DFT results

hexagonal La$_2$O$_3$(0001) surface (P-3m1), 6.0-Å-thick slab | GGA-PBE | E$_{vac}$ − E$_{CBM}$ 1.30 eV; vs experiment: La2O3 (P-3m1): electron affinity 1.9 eV
yttrium lutetium oxide YLu$_3$O$_6$ (Cm) | GGA-PBEsol | ΔH$_f$ -3.56 eV/atom
SnSi3C4 (P3m1) | GGA-PBEsol | ΔH$_f$ 0.11 eV/atom
Bi$_3$SbSeTe$_5$, freestanding sheet | WC (remark: doubtful) | E$_{vac}$ − E$_{CBM}$ 4.72 eV
GaIn$_2$Al$_3$P$_3$As$_3$ (Cm) | GGA-PBEsol (remark: doubtful) | ε(0) 12.7
LiAg2Ga (Fm-3m), Sn substituting for Ga, 1 in 8 | vdW-DF (remark: doubtful: it includes the strain energy of another functional's geometry) | substitution energy 0.22 eV
HfCoSi (F-43m) | GGA-PBEsol | a-axis lattice constant 5.718 Å | ρ$_{calc}$ 9.431 g/cm³ | ⟨d$_{NN}$⟩ 2.476 Å | shortest interatomic distance 2.476 Å
wurtzite AlP (P63mc), (10-10) surface, 13.5 Å film | PBE0@PBE | valence band maximum below the vacuum level 6.50 eV
B20 MnSi(001) surface, 11.2-Å-thick slab | r²SCAN | net magnetization 1.02 μB per atom
TiHf$_2$CN$_2$(010) surface (Imm2), 9.0-Å-thick slab | GGA-PBE | ⟨d$_{NN}$⟩ 2.152 Å | film thickness t from the outermost nuclear positions 6.836 Å | shortest interatomic distance 2.034 Å
CoAl3 (R-3m), (11-20) surface, 5.6 Å film | LDA | calculated band-gap energy 0.00 eV
hafnium zirconium nitride HfZr$_2$N$_3$ (I4/mmm), (001) slab, 20.6-Å-thick slab | WC | density of states within about 0.2 eV of the Fermi energy 0.342 states/eV per atom
ordered W$_{0.5}$Mo$_{0.5}$Se$_2$ (P-6m2), Mo$_{\mathrm{Se}}^{0}$ (next to 3 W), cell size N$_{atoms}$ = 24 | optB88-vdW | net spin magnetization integrated over the cell 2 μ_B | maximum site-projected spin moment 1.687 μ_B
Ga$_6$PAs$_3$Sb$_2$ (P1), V$_{\mathrm{Ga}}^{0}$ (next to 1 As, 2 P and 1 Sb), 24-atom simulation cell, with respect to the elemental phases | LDA (remark: doubtful: it includes the strain energy of another functional's geometry) | ΔE$_f$ 3.15 eV
CoNi3Si8 (Cmmm), neutral Si-on-Ni antisite (site 1 of 2), 24-atom cell, from the pure elements | LDA (remark: doubtful: it includes the strain energy of another functional's geometry) | ΔE$_f$ 2.82 eV
ordered Hf$_{0.5}$Ti$_{0.5}$O$_2$ (P2/c) | GGA-PBEsol | average volume per atom 12.6 A^3/atom